Relaxed structures from a DFT study of the reaction O-GaEt2* + O3 → O-GaEt(CH2CH2-OOOH)* (oxidant's insertion; following O-H* + GaEt3 → O-GaEt2* + C2H6; the grafted Ga is bonded to one O and one OH of the surface) on α-cristobalite SiO2(101) with 4.9 single silanols per nm²

They can include metastable forms and reference structures, such as a clean host or a free molecule. Learned potentials proposed many of the starting structures, and made any amorphous part.

A slab (C4GaH25O67Si32), relaxed in r2SCAN+rVV10 with the first 40 atoms held:
129
Lattice="12.8567 0 0 -2.0524 12.6918 0 0 0 25" pbc="T T F"
H 7.08 2.814 6
H 3.353 5.987 6
H -0.375 9.16 6
H 8.755 12.333 6
H 1.73 0.184 6.474
H 10.859 3.357 6.474
H 7.132 6.53 6.474
H 3.405 9.703 6.474
O 5.86 1.102 7.332
O 2.133 4.275 7.332
O 11.262 7.448 7.332
O 7.535 10.621 7.332
Si 6.589 2.542 7.355
Si 2.862 5.715 7.355
Si -0.866 8.888 7.355
Si 8.264 12.061 7.355
Si 2.254 0.295 7.843
O 9.267 0.518 7.774
Si 11.383 3.467 7.843
O 5.539 3.691 7.774
Si 7.656 6.64 7.843
O 1.812 6.864 7.774
Si 3.929 9.813 7.843
O 10.941 10.037 7.774
O 0 2.816 7.898
O 9.129 5.989 7.898
O 5.402 9.162 7.898
O 1.675 12.335 7.898
Si 5.232 0.017 8.345
O 2.383 1.84 8.29
Si 1.505 3.19 8.345
O 11.512 5.013 8.29
Si 10.634 6.363 8.345
O 7.785 8.186 8.29
Si 6.907 9.536 8.345
O 4.058 11.358 8.29
O 7.806 2.577 8.414
O 4.078 5.75 8.414
O 0.351 8.923 8.414
O 9.481 12.096 8.414
Si 10.775 11.238 8.847
Si 9.109 1.721 8.851
O 10.408 2.679 8.862
Si 5.378 4.891 8.851
O 6.679 5.848 8.864
Si 1.649 8.066 8.851
O 2.954 9.018 8.865
O -0.774 12.188 8.867
O 5.244 0.648 9.829
O 1.546 3.824 9.827
O 10.682 7.011 9.819
O 6.9 10.158 9.84
O 5.195 4.302 10.343
O 1.449 7.491 10.348
O 10.523 10.659 10.331
O 8.952 1.151 10.353
O 0.165 2.094 11.233
O 9.231 5.314 11.187
Si 4.621 0.383 11.294
Si 0.906 3.534 11.273
Si 10.013 6.73 11.252
O 5.497 8.516 11.332
Si 6.293 9.927 11.317
O 1.825 11.636 11.273
O -0.147 4.71 11.624
O 8.985 7.917 11.607
O 3.584 1.569 11.66
O 5.306 11.136 11.717
Si 11.088 10.806 11.837
Si 9.458 1.367 11.878
Si 5.696 4.502 11.87
Si 1.941 7.663 11.879
O -0.297 10.159 11.92
O 10.925 0.742 12.121
O 7.175 3.895 12.093
O 3.41 7.031 12.087
O 5.805 6.067 12.248
O 9.582 2.934 12.255
Si 8.715 4.29 12.338
O 2.053 9.209 12.327
O -1.629 12.357 12.273
O 5.809 0.455 12.385
Si 12.482 1.064 12.37
O 2.059 3.569 12.406
O 11.17 6.721 12.384
Si 4.943 7.425 12.396
O 7.492 9.924 12.404
Si 1.203 10.594 12.356
Si -0.371 5.855 12.746
O 8.408 0.616 12.839
Si 3.387 2.72 12.785
O 4.667 3.709 12.831
O 0.9 6.852 12.827
Si 8.794 9.038 12.761
O 10.084 10.013 12.831
Si 5.081 12.313 12.808
O -0.134 1.743 13.836
O 8.914 5.012 13.792
O 1.245 11.276 13.793
O 5.041 8.004 13.912
H 0.783 1.733 14.148
O 3.051 2.086 14.241
H 9.811 4.964 14.152
O -0.705 5.161 14.184
H 8.682 7.366 14.233
H 5.911 8.282 14.223
O 8.504 8.314 14.188
H -0.362 4.271 14.325
O 4.844 11.678 14.278
H 3.683 1.477 14.658
H 4.181 12.151 14.809
H 1.496 8.187 14.883
H 3.479 9.814 14.994
H -1.52 10.881 15.086
H -0.892 9.267 15.389
O 4.627 0.063 15.612
Ga 1.48 11.199 15.567
H 2.859 7.427 15.658
C 2.13 8.244 15.77
C 2.884 9.517 15.858
C -1.19 10.201 15.872
H 10.796 9.976 16.495
H 1.532 8.038 16.658
C -0.073 10.804 16.709
H 3.3 9.801 16.822
O 4.983 0.445 17.013
H -0.348 11.77 17.142
H 0.253 10.157 17.523
O 2.533 12.296 17.855

A slab (C4GaH25O67Si32), relaxed in r2SCAN+rVV10 with the first 40 atoms held:
129
Lattice="12.8567 0 0 -2.0524 12.6918 0 0 0 25" pbc="T T F"
H 7.08 2.814 6
H 3.353 5.987 6
H -0.375 9.16 6
H 8.755 12.333 6
H 1.73 0.184 6.474
H 10.859 3.357 6.474
H 7.132 6.53 6.474
H 3.405 9.703 6.474
O 5.86 1.102 7.332
O 2.133 4.275 7.332
O 11.262 7.448 7.332
O 7.535 10.621 7.332
Si 6.589 2.542 7.355
Si 2.862 5.715 7.355
Si -0.866 8.888 7.355
Si 8.264 12.061 7.355
Si 2.254 0.295 7.843
O 9.267 0.518 7.774
Si 11.383 3.467 7.843
O 5.539 3.691 7.774
Si 7.656 6.64 7.843
O 1.812 6.864 7.774
Si 3.929 9.813 7.843
O 10.941 10.037 7.774
O 0 2.816 7.898
O 9.129 5.989 7.898
O 5.402 9.162 7.898
O 1.675 12.335 7.898
Si 5.232 0.017 8.345
O 2.383 1.84 8.29
Si 1.505 3.19 8.345
O 11.512 5.013 8.29
Si 10.634 6.363 8.345
O 7.785 8.186 8.29
Si 6.907 9.536 8.345
O 4.058 11.358 8.29
O 7.806 2.577 8.414
O 4.078 5.75 8.414
O 0.351 8.923 8.414
O 9.481 12.096 8.414
Si 9.104 1.719 8.85
O 10.408 2.673 8.864
Si 5.38 4.894 8.85
O 6.681 5.85 8.863
Si 1.651 8.068 8.854
O 2.956 9.019 8.863
Si 10.774 11.237 8.851
O -0.775 12.188 8.866
O 5.249 0.636 9.837
O 1.53 3.799 9.838
O 10.674 7.003 9.824
O 6.946 10.176 9.822
O 8.892 1.148 10.344
O 10.519 10.668 10.34
O 5.203 4.327 10.351
O 1.469 7.516 10.365
O 9.262 5.286 11.213
O 5.488 8.502 11.22
O 1.764 11.65 11.246
Si 4.603 0.373 11.295
O 0.104 2.115 11.286
Si 0.895 3.528 11.292
Si 10.016 6.718 11.262
Si 6.28 9.916 11.26
O -0.135 4.731 11.627
O 8.97 7.895 11.612
O 5.264 11.115 11.608
O 3.595 1.588 11.651
Si 9.404 1.323 11.869
Si 5.698 4.536 11.879
Si 1.938 7.706 11.903
Si 11.049 10.81 11.862
O 10.871 0.678 12.042
O -0.337 10.168 11.969
O 7.172 3.924 12.112
O 3.418 7.108 12.144
O 9.543 2.882 12.278
O 5.807 6.102 12.266
O -1.68 12.358 12.315
O 5.774 0.381 12.413
Si 12.403 1.055 12.382
O 2.061 3.557 12.408
Si 8.723 4.268 12.361
O 11.175 6.734 12.393
Si 4.968 7.475 12.366
O 2.02 9.253 12.36
O 7.44 9.908 12.389
Si 1.164 10.636 12.37
Si 8.746 9.027 12.75
O 8.362 0.552 12.832
Si 3.411 2.736 12.784
O 4.656 3.762 12.832
Si -0.362 5.869 12.752
O 0.906 6.87 12.833
O 10.032 10.004 12.835
Si 5.051 12.229 12.767
O -0.271 1.745 13.843
O 8.943 4.978 13.816
O 5.195 8.177 13.828
O 1.231 11.381 13.773
H 9.844 4.927 14.165
O -0.692 5.169 14.188
H 6.105 8.134 14.158
O 8.383 8.305 14.166
H 5.105 10.565 14.231
O 4.835 11.49 14.201
H 2.708 1.338 14.349
O 3.295 2.096 14.267
H -0.317 4.294 14.339
H 8.714 7.409 14.293
H 0.169 1.219 14.53
H 0.706 8.439 14.881
H 3.01 9.535 15.015
O 1.45 0.163 15.531
Ga 1.371 11.428 15.557
H 1.792 7.369 15.73
H 4.953 0.618 15.775
C 1.305 8.356 15.788
C 2.359 9.394 15.875
O -1.231 11.779 15.954
O -0.354 10.748 16.191
C 2.508 12.669 16.569
H 0.647 8.348 16.655
H 2.818 9.591 16.839
H 4.327 11.521 16.84
H 3.849 0.568 17.152
C 3.617 12.098 17.432
H 6.23 0.216 17.907
H 3.232 11.463 18.233

A slab (C4GaH25O67Si32), relaxed in r2SCAN+rVV10 with the first 40 atoms held:
129
Lattice="12.8567 0 0 -2.0524 12.6918 0 0 0 25" pbc="T T F"
H 7.08 2.814 6
H 3.353 5.987 6
H -0.375 9.16 6
H 8.755 12.333 6
H 1.73 0.184 6.474
H 10.859 3.357 6.474
H 7.132 6.53 6.474
H 3.405 9.703 6.474
O 5.86 1.102 7.332
O 2.133 4.275 7.332
O 11.262 7.448 7.332
O 7.535 10.621 7.332
Si 6.589 2.542 7.355
Si 2.862 5.715 7.355
Si -0.866 8.888 7.355
Si 8.264 12.061 7.355
Si 2.254 0.295 7.843
O 9.267 0.518 7.774
Si 11.383 3.467 7.843
O 5.539 3.691 7.774
Si 7.656 6.64 7.843
O 1.812 6.864 7.774
Si 3.929 9.813 7.843
O 10.941 10.037 7.774
O 0 2.816 7.898
O 9.129 5.989 7.898
O 5.402 9.162 7.898
O 1.675 12.335 7.898
Si 5.232 0.017 8.345
O 2.383 1.84 8.29
Si 1.505 3.19 8.345
O 11.512 5.013 8.29
Si 10.634 6.363 8.345
O 7.785 8.186 8.29
Si 6.907 9.536 8.345
O 4.058 11.358 8.29
O 7.806 2.577 8.414
O 4.078 5.75 8.414
O 0.351 8.923 8.414
O 9.481 12.096 8.414
Si 9.104 1.72 8.851
O 10.409 2.673 8.864
Si 5.379 4.894 8.851
O 6.681 5.849 8.863
Si 1.65 8.068 8.856
O 2.955 9.018 8.864
Si 10.775 11.239 8.853
O -0.772 12.186 8.866
O 5.257 0.613 9.844
O 1.551 3.807 9.832
O 10.676 7 9.825
O 6.933 10.175 9.825
O 8.893 1.157 10.348
O 10.523 10.687 10.35
O 5.195 4.332 10.353
O 1.448 7.524 10.367
O 0.13 2.092 11.237
O 9.237 5.292 11.203
O 5.472 8.501 11.22
Si 4.617 0.365 11.303
Si 0.9 3.518 11.274
Si 10.01 6.714 11.259
Si 6.267 9.913 11.265
O 1.768 11.645 11.307
O 3.609 1.588 11.622
O -0.148 4.709 11.591
O 8.975 7.9 11.609
O 5.255 11.114 11.624
Si 9.399 1.342 11.874
Si 5.674 4.541 11.886
Si 1.912 7.694 11.909
Si 11.031 10.828 11.879
O 10.873 0.716 12.049
O -0.357 10.181 12.005
O 7.149 3.931 12.12
O 3.396 7.103 12.128
O 9.526 2.901 12.285
O 5.782 6.105 12.28
O -1.693 12.373 12.348
O 5.78 0.384 12.427
Si 12.408 1.083 12.373
O 2.052 3.554 12.405
Si 8.699 4.283 12.359
O 11.168 6.707 12.393
Si 4.942 7.479 12.366
O 1.981 9.235 12.396
O 7.428 9.893 12.39
Si 1.145 10.631 12.415
Si -0.372 5.828 12.734
O 8.364 0.565 12.836
Si 3.394 2.717 12.767
O 4.628 3.76 12.831
O 0.891 6.835 12.833
Si 8.739 9.022 12.754
O 10.01 10.016 12.839
Si 5.062 12.231 12.788
O -0.285 1.832 13.81
O 8.919 5.01 13.807
O 5.131 8.191 13.826
O 1.215 11.354 13.844
H 3.3 1.046 14.202
O 3.197 2.005 14.208
H -0.414 4.156 14.215
H 9.815 4.94 14.166
O -0.691 5.08 14.15
H 8.658 7.353 14.236
H 6.035 8.198 14.17
O 8.405 8.282 14.167
H 4.834 10.557 14.232
O 4.905 11.518 14.234
H 0.367 1.461 14.427
H -0.71 8.334 14.592
H 1.771 8.773 14.956
O 1.343 0.152 15.498
H -0.086 7.01 15.565
C -0.257 8.097 15.557
O -1.229 10.708 15.623
Ga 0.703 11.098 15.561
O -1.716 11.981 15.568
C 1.042 8.777 15.763
H 5.063 0.393 15.897
H -0.974 8.314 16.348
H 3.669 1.088 16.729
C 4.464 0.345 16.807
H 1.464 8.783 16.763
C 1.867 11.632 17.045
H 2.674 10.899 17.103
H 5.113 0.642 17.636
H 1.284 11.562 17.965

A slab (C4GaH25O67Si32), relaxed in r2SCAN+rVV10 with the first 40 atoms held:
129
Lattice="12.8567 0 0 -2.0524 12.6918 0 0 0 25" pbc="T T F"
H 7.08 2.814 6
H 3.353 5.987 6
H -0.375 9.16 6
H 8.755 12.333 6
H 1.73 0.184 6.474
H 10.859 3.357 6.474
H 7.132 6.53 6.474
H 3.405 9.703 6.474
O 5.86 1.102 7.332
O 2.133 4.275 7.332
O 11.262 7.448 7.332
O 7.535 10.621 7.332
Si 6.589 2.542 7.355
Si 2.862 5.715 7.355
Si -0.866 8.888 7.355
Si 8.264 12.061 7.355
Si 2.254 0.294 7.843
O 9.266 0.518 7.774
Si 11.383 3.467 7.843
O 5.539 3.691 7.774
Si 7.656 6.64 7.843
O 1.812 6.864 7.774
Si 3.929 9.813 7.843
O 10.942 10.037 7.774
O 0 2.816 7.898
O 9.129 5.989 7.898
O 5.402 9.162 7.898
O 1.675 12.335 7.898
Si 5.232 0.017 8.345
O 2.383 1.84 8.29
Si 1.505 3.19 8.345
O 11.512 5.013 8.29
Si 10.634 6.363 8.345
O 7.785 8.186 8.29
Si 6.907 9.536 8.345
O 4.058 11.358 8.29
O 7.806 2.577 8.414
O 4.078 5.75 8.414
O 0.351 8.923 8.414
O 9.48 12.096 8.414
Si 9.103 1.717 8.855
O 10.407 2.672 8.866
Si 5.378 4.892 8.856
O 6.68 5.848 8.864
Si 1.653 8.07 8.857
O 2.956 9.021 8.861
Si 10.779 11.237 8.853
O -0.777 12.195 8.862
O 5.27 0.662 9.819
O 1.489 3.815 9.837
O 10.639 7.003 9.822
O 6.947 10.191 9.814
O 10.584 10.652 10.345
O 8.889 1.138 10.351
O 5.194 4.329 10.362
O 1.483 7.537 10.373
Si 4.544 0.422 11.233
O 5.473 8.505 11.186
Si 6.251 9.926 11.233
O 1.679 11.72 11.187
O 0.011 2.223 11.325
Si 0.827 3.623 11.298
O 9.189 5.34 11.257
Si 9.96 6.767 11.26
O 3.56 1.663 11.532
O 5.207 11.122 11.545
O -0.142 4.868 11.638
O 8.93 7.975 11.578
Si 9.354 1.335 11.891
Si 5.642 4.538 11.907
Si 1.921 7.792 11.915
Si 11.049 10.881 11.881
O 10.818 0.718 12.135
O 7.116 3.95 12.183
O 3.391 7.186 12.207
O -0.34 10.278 12.15
O -1.703 12.454 12.226
O 9.459 2.897 12.274
O 5.737 6.106 12.285
O 2.04 9.355 12.301
O 5.701 0.414 12.377
Si 12.357 1.124 12.411
O 2.009 3.621 12.408
Si 8.673 4.301 12.401
O 11.113 6.824 12.385
Si 4.956 7.51 12.366
O 7.387 9.964 12.383
Si 1.193 10.739 12.405
Si 3.325 2.735 12.724
Si 8.716 9.101 12.726
Si 4.968 12.241 12.682
O 8.292 0.528 12.829
O 4.589 3.741 12.844
Si -0.404 6.001 12.776
O 0.852 7.018 12.845
O 9.983 10.096 12.822
O 5.278 8.262 13.785
O 1.46 11.52 13.779
O 12.503 1.708 13.914
O 8.936 4.976 13.86
H 3.202 0.978 14.094
O 3.029 1.933 14.106
H 6.195 8.188 14.096
O 8.349 8.377 14.141
H 4.967 10.487 14.091
O 4.618 11.395 14.078
H 9.85 4.941 14.179
O -0.788 5.347 14.205
H 0.533 1.863 14.261
H 8.766 7.529 14.331
H -0.131 4.819 14.689
H 5.708 1.61 14.78
H 3.363 8.897 14.884
H 0.805 8.821 14.951
O 2.263 5.557 15.183
Ga 2.678 11.288 15.17
O 1.075 3.819 15.711
C 2.786 9.376 15.678
H 6.937 0.829 15.774
C 5.928 1.246 15.784
O 2.177 4.467 15.817
C 1.436 8.701 15.834
H 1.567 7.613 15.968
C 4.899 0.225 16.267
H 3.904 0.676 16.319
H 5.945 2.121 16.44
H 3.378 9.302 16.595
H 0.879 9.069 16.699
H 3.088 12.581 17.279

A slab (C4GaH25O64Si32), relaxed in r2SCAN+rVV10 with the first 40 atoms held:
126
Lattice="12.8567 0 0 -2.0524 12.6918 0 0 0 25" pbc="T T F"
H 7.08 2.814 6
H 3.353 5.987 6
H -0.375 9.16 6
H 8.755 12.333 6
H 1.73 0.184 6.474
H 10.859 3.357 6.474
H 7.132 6.53 6.474
H 3.405 9.703 6.474
O 5.86 1.102 7.332
O 2.133 4.275 7.332
O 11.262 7.448 7.332
O 7.535 10.621 7.332
Si 6.589 2.542 7.355
Si 2.862 5.715 7.355
Si -0.866 8.888 7.355
Si 8.264 12.061 7.355
Si 2.254 0.294 7.843
O 9.266 0.518 7.774
Si 11.383 3.467 7.843
O 5.539 3.691 7.774
Si 7.656 6.64 7.843
O 1.812 6.864 7.774
Si 3.929 9.813 7.843
O 10.942 10.037 7.774
O 0 2.816 7.898
O 9.129 5.989 7.898
O 5.402 9.162 7.898
O 1.675 12.335 7.898
Si 5.232 0.017 8.345
O 2.383 1.84 8.29
Si 1.505 3.19 8.345
O 11.512 5.013 8.29
Si 10.634 6.363 8.345
O 7.785 8.186 8.29
Si 6.907 9.536 8.345
O 4.058 11.358 8.29
O 7.806 2.577 8.414
O 4.078 5.75 8.414
O 0.351 8.923 8.414
O 9.48 12.096 8.414
Si 9.103 1.719 8.857
O 10.407 2.673 8.867
Si 5.371 4.891 8.852
O 6.682 5.839 8.867
Si 1.653 8.069 8.857
O 2.958 9.02 8.86
Si 10.78 11.238 8.855
O -0.776 12.195 8.862
O 5.284 0.666 9.815
O 1.514 3.83 9.824
O 10.647 6.954 9.849
O 6.957 10.18 9.819
O 5.117 4.33 10.346
O 8.897 1.163 10.366
O 1.482 7.542 10.374
O 10.583 10.672 10.355
Si 4.567 0.391 11.228
O 0.021 2.194 11.239
O 5.548 8.44 11.193
Si 6.284 9.882 11.243
O 1.722 11.679 11.156
Si 0.84 3.595 11.267
O 9.193 5.327 11.337
Si 10.011 6.731 11.313
O 3.565 1.612 11.538
O -0.145 4.824 11.614
O 9.005 7.958 11.628
O 5.217 11.055 11.564
Si 9.348 1.326 11.914
Si 5.601 4.485 11.881
Si 1.939 7.784 11.913
Si 11.067 10.892 11.888
O 7.074 3.846 12.033
O -0.321 10.289 12.132
O 10.831 0.749 12.15
O 3.416 7.176 12.168
O 5.736 6.038 12.314
O 2.048 9.341 12.321
O -1.694 12.464 12.256
O 5.733 0.38 12.362
Si 12.377 1.144 12.376
O 9.411 2.875 12.375
O 2.004 3.572 12.388
Si 8.588 4.266 12.395
O 11.165 6.749 12.443
Si 4.981 7.463 12.367
O 7.425 9.937 12.387
Si 1.216 10.736 12.399
Si 3.307 2.681 12.728
Si 4.981 12.187 12.69
O 8.313 0.467 12.832
O 4.579 3.682 12.847
Si -0.331 5.931 12.791
O 0.89 6.987 12.842
Si 8.761 9.096 12.754
O 10.014 10.11 12.841
O 1.474 11.558 13.748
O -0.273 1.831 13.84
O 8.712 5.003 13.845
O 5.275 8.219 13.791
H 3.177 0.915 14.076
O 2.966 1.865 14.091
H 6.188 8.162 14.112
H 4.929 10.436 14.095
O 4.629 11.361 14.09
H 0.635 1.83 14.173
O -0.444 5.216 14.237
O 8.397 8.392 14.18
H -0.571 4.262 14.251
H 8.858 7.574 14.394
H 8.534 4.48 14.63
H 5.701 1.633 14.703
H 3.137 8.822 14.91
H 0.6 9.049 14.964
Ga 2.668 11.3 15.184
H 6.948 0.858 15.679
C 5.941 1.282 15.708
C 2.634 9.406 15.683
C 1.197 8.904 15.868
H 1.172 7.835 16.096
C 4.918 0.264 16.22
H 3.933 0.733 16.297
H 5.975 2.164 16.354
H 3.211 9.258 16.601
H 0.684 9.425 16.68
H 3.13 12.649 17.237

A slab (C4GaH25O67Si32), relaxed in r2SCAN+rVV10 with the first 40 atoms held:
129
Lattice="12.8567 0 0 -2.0524 12.6918 0 0 0 25" pbc="T T F"
H 7.08 2.814 6
H 3.353 5.987 6
H -0.375 9.16 6
H 8.755 12.333 6
H 1.73 0.184 6.474
H 10.859 3.357 6.474
H 7.132 6.53 6.474
H 3.405 9.703 6.474
O 5.86 1.102 7.332
O 2.133 4.275 7.332
O 11.262 7.448 7.332
O 7.535 10.621 7.332
Si 6.589 2.542 7.355
Si 2.862 5.715 7.355
Si -0.866 8.888 7.355
Si 8.264 12.061 7.355
Si 2.254 0.295 7.843
O 9.267 0.518 7.774
Si 11.383 3.467 7.843
O 5.539 3.691 7.774
Si 7.656 6.64 7.843
O 1.812 6.864 7.774
Si 3.929 9.813 7.843
O 10.941 10.037 7.774
O 0 2.816 7.898
O 9.129 5.989 7.898
O 5.402 9.162 7.898
O 1.675 12.335 7.898
Si 5.232 0.017 8.345
O 2.383 1.84 8.29
Si 1.505 3.19 8.345
O 11.512 5.013 8.29
Si 10.634 6.363 8.345
O 7.785 8.186 8.29
Si 6.907 9.536 8.345
O 4.058 11.358 8.29
O 7.806 2.577 8.414
O 4.078 5.75 8.414
O 0.351 8.923 8.414
O 9.481 12.096 8.414
Si 9.103 1.717 8.856
O 10.407 2.672 8.865
Si 5.378 4.892 8.855
O 6.681 5.847 8.864
Si 1.651 8.068 8.856
O 2.956 9.019 8.862
Si 10.779 11.239 8.853
O -0.775 12.194 8.863
O 5.261 0.666 9.819
O 1.511 3.818 9.829
O 10.643 6.99 9.832
O 6.949 10.183 9.816
O 8.895 1.142 10.354
O 5.183 4.333 10.36
O 1.465 7.526 10.368
O 10.576 10.675 10.353
Si 4.562 0.405 11.245
O 5.488 8.486 11.192
Si 6.258 9.912 11.238
O 1.721 11.686 11.18
O 0.037 2.175 11.269
Si 0.84 3.584 11.274
O 9.207 5.315 11.266
Si 9.976 6.743 11.276
O 5.212 11.103 11.547
O 3.561 1.625 11.576
O -0.158 4.812 11.603
O 8.949 7.946 11.609
Si 9.357 1.323 11.897
Si 5.639 4.53 11.904
Si 1.918 7.754 11.909
Si 11.048 10.871 11.891
O 10.835 0.725 12.128
O -0.335 10.269 12.126
O 7.113 3.932 12.154
O 3.394 7.155 12.171
O 9.458 2.882 12.302
O 5.742 6.094 12.301
O 2.026 9.313 12.314
O -1.698 12.435 12.293
O 5.723 0.396 12.379
Si 12.374 1.121 12.396
O 2.005 3.604 12.394
Si 8.664 4.284 12.403
O 11.138 6.783 12.403
Si 4.952 7.495 12.366
O 7.401 9.948 12.38
Si 1.205 10.712 12.386
Si 3.32 2.728 12.742
Si 8.721 9.083 12.744
Si 4.981 12.209 12.704
O 8.31 0.5 12.829
O 4.589 3.731 12.837
Si -0.389 5.931 12.754
O 0.869 6.946 12.844
O 9.996 10.071 12.827
O 5.22 8.251 13.794
O 1.42 11.497 13.769
O -0.29 1.808 13.859
O 8.89 4.966 13.865
O 2.986 1.976 14.141
H 6.126 8.187 14.135
H 4.927 10.447 14.093
O 4.639 11.375 14.09
H 3.317 1.074 14.235
H 9.789 4.917 14.216
O -0.717 5.21 14.176
O 8.338 8.381 14.163
H 0.55 1.641 14.303
H -0.335 4.34 14.335
H 8.768 7.551 14.39
H 5.811 1.64 14.671
H -0.072 11.432 14.696
H 3.034 8.857 14.901
H 0.576 9.038 14.913
Ga 2.582 11.339 15.285
O -0.604 11.417 15.528
H 7.014 0.818 15.66
C 6.031 1.29 15.682
C 2.571 9.424 15.711
C 1.124 8.999 15.862
C 4.959 0.339 16.213
H 3.997 0.854 16.298
H 6.11 2.179 16.313
H 1.011 7.987 16.264
O 0.446 11.16 16.472
H 3.128 9.209 16.626
O 0.416 9.771 16.844
H 5.205 0.035 17.236

A slab (C4GaH25O67Si32), relaxed in r2SCAN+rVV10 with the first 40 atoms held:
129
Lattice="12.8567 0 0 -2.0524 12.6918 0 0 0 25" pbc="T T F"
H 7.08 2.814 6
H 3.353 5.987 6
H -0.375 9.16 6
H 8.755 12.333 6
H 1.73 0.184 6.474
H 10.859 3.357 6.474
H 7.132 6.53 6.474
H 3.405 9.703 6.474
O 5.86 1.102 7.332
O 2.133 4.275 7.332
O 11.262 7.448 7.332
O 7.535 10.621 7.332
Si 6.589 2.542 7.355
Si 2.862 5.715 7.355
Si -0.866 8.888 7.355
Si 8.264 12.061 7.355
Si 2.254 0.295 7.843
O 9.267 0.518 7.774
Si 11.383 3.467 7.843
O 5.539 3.691 7.774
Si 7.656 6.64 7.843
O 1.812 6.864 7.774
Si 3.929 9.813 7.843
O 10.941 10.037 7.774
O 0 2.816 7.898
O 9.129 5.989 7.898
O 5.402 9.162 7.898
O 1.675 12.335 7.898
Si 5.232 0.017 8.345
O 2.383 1.84 8.29
Si 1.505 3.19 8.345
O 11.512 5.013 8.29
Si 10.634 6.363 8.345
O 7.785 8.186 8.29
Si 6.907 9.536 8.345
O 4.058 11.358 8.29
O 7.806 2.577 8.414
O 4.078 5.75 8.414
O 0.351 8.923 8.414
O 9.481 12.096 8.414
Si 9.104 1.717 8.855
O 10.407 2.673 8.865
Si 5.379 4.893 8.853
O 6.681 5.848 8.864
Si 1.651 8.067 8.854
O 2.955 9.02 8.862
Si 10.778 11.238 8.852
O -0.775 12.193 8.864
O 5.24 0.666 9.826
O 1.511 3.819 9.828
O 10.649 6.996 9.829
O 6.959 10.182 9.815
O 10.567 10.667 10.347
O 8.903 1.14 10.353
O 5.193 4.332 10.357
O 1.468 7.504 10.359
O 5.485 8.495 11.189
Si 6.266 9.913 11.236
O 1.728 11.686 11.198
Si 4.564 0.409 11.269
O 0.055 2.162 11.27
Si 0.844 3.578 11.273
O 9.228 5.312 11.258
Si 9.987 6.744 11.274
O 5.228 11.112 11.539
O 3.572 1.625 11.646
O -0.163 4.798 11.604
O 8.953 7.939 11.612
Si 9.378 1.321 11.892
Si 5.667 4.539 11.893
Si 1.931 7.729 11.896
Si 11.056 10.853 11.88
O 10.853 0.716 12.121
O 7.137 3.931 12.144
O -0.329 10.235 12.089
O 3.408 7.127 12.153
O 9.483 2.88 12.294
O 5.778 6.105 12.281
O 2.044 9.29 12.285
O -1.681 12.415 12.284
O 5.741 0.396 12.39
Si 12.395 1.102 12.394
O 2.011 3.611 12.388
Si 8.688 4.28 12.395
O 11.15 6.785 12.399
Si 4.961 7.491 12.356
O 7.406 9.941 12.382
Si 1.207 10.679 12.373
Si 8.728 9.077 12.746
Si 5.003 12.211 12.701
O 8.328 0.506 12.83
Si 3.335 2.77 12.774
O 4.617 3.757 12.839
Si -0.382 5.923 12.75
O 0.886 6.926 12.838
O 10.006 10.061 12.826
O 5.215 8.238 13.791
O 1.399 11.416 13.775
O -0.264 1.779 13.86
O 8.913 4.96 13.858
H 6.118 8.167 14.138
H 4.979 10.46 14.105
O 4.676 11.381 14.09
O 2.975 2.139 14.221
H 9.815 4.918 14.203
O -0.72 5.209 14.174
O 8.346 8.378 14.167
H 0.566 1.589 14.315
H -0.309 4.357 14.356
H 8.783 7.552 14.397
H 3.636 1.619 14.689
H -0.056 11.473 14.7
H 3.051 8.895 15.04
H 0.597 9.065 15.067
H 5.467 1.08 15.164
Ga 2.568 11.379 15.256
O -0.578 11.506 15.541
C 2.596 9.505 15.824
C 5.105 0.439 15.977
C 1.15 9.091 16.014
H 4.213 0.907 16.41
H 1.038 8.112 16.49
O 0.484 11.298 16.48
H 3.164 9.35 16.743
H 5.045 12.563 16.652
O 0.448 9.933 16.945
C 6.19 0.325 17.053
H 6.461 1.304 17.456
H 3.802 12.401 17.89
